DFT results

With DFT (PBEsol), we obtain for the (100) surface of BaSi (Cmcm) (7.4 Å film) a near-Fermi-level density of states (DOS, window half-width ≈ 0.2 eV) of 0.849 states/eV per atom.
With DFT (PBE), we obtain for the (11-20) surface plane of trigonal IrRh<sub>2</sub> (P-3m1) (film 6.8 angstroms in thickness) a near-Fermi-level density of states (DOS, window half-width ≈ 0.2 eV) of 1.738 states/eV per atom.
With DFT (PBE), we obtain for the (11-20) surface of Ta2AsP (P-6m2) (10.1 Å film) a near-Fermi-level density of states (DOS, window half-width ≈ 0.2 eV) of 0.484 states/eV per atom.
Calculations on the (001) surface plane of monoclinic KFeSe<sub>2</sub> (C2/c) (film 10.4 angstroms in thickness) with DFT-LDA (remark: not the ground state) yield a near-Fermi-level density of states (DOS, window half-width ≈ 0.2 eV) of 0.732 states/eV per atom, a spin polarization near the Fermi level of -37.47 % and a largest atomic spin magnetic moment of 2.328 Bohr magnetons.
Calculations on the (001) surface plane of orthorhombic MoPt<sub>2</sub> (Immm) (film 16.5 angstroms in thickness) with DFT (PBEsol) yield a near-Fermi-level density of states (DOS, window half-width ≈ 0.2 eV) of 0.754 states/eV per atom.
Calculations on a sheet of NbSSe (Pm) (1 layer) with DFT-LDA yield a near-Fermi-level density of states (DOS, window half-width ≈ 0.2 eV) of 0.778 states/eV per atom.
Calculations on the (110) surface of TiMoN (Imma) (7.4 Å film) with DFT (PBEsol) yield a near-Fermi-level density of states (DOS, window half-width ≈ 0.2 eV) of 0.674 states/eV per atom.
With WC, we obtain for RuNiAl2 (P4/mmm) a near-Fermi-level density of states (DOS, window half-width ≈ 0.2 eV) of 0.350 states/eV per atom and an average band velocity magnitude at E<sub>F</sub> of 5.335 10⁵ m/s.